1. rhombohedral cesium copper chromium fluoride (Cs₂Cu₃CrF₁₂) (space group R3̄m): r2SCAN+U average Bader volume of Cs 37.7 Å3, average Bader volume of Cu 9.0 Å3, average Bader volume of Cr 6.3 Å3, average Bader volume of F 14.3 Å3
2. monoclinic B₆N₆H₁₀ (space group C2/c): r2SCAN+rVV10 average Bader volume of B 2.5 Å3, average Bader volume of N 17.8 Å3, average Bader volume of H 7.8 Å3
3. monoclinic lanthanum chromium fluoride (LaCrF₇) (space group P2₁/c): r2SCAN+U average Bader volume of La 17.8 Å3, average Bader volume of Cr 6.3 Å3, average Bader volume of F 15.0 Å3
4. orthorhombic yttrium platinum germanide (YPt₂Ge) (space group Cmcm): r2SCAN average Bader volume of Y 13.9 Å3, average Bader volume of Pt 22.1 Å3, average Bader volume of Ge 14.0 Å3